Computed values

| compound | theory | remark | nearest-neighbour Fe–Fe distance [angstrom] |
|---|---|---|---|
| Σ13 coincidence site lattice (320)[001] symmetric tilt boundary in body-centred cubic Fe | DFT-r2SCAN | r2SCAN probably overstates its magnetism; may depend on the cell's size | 2.37 |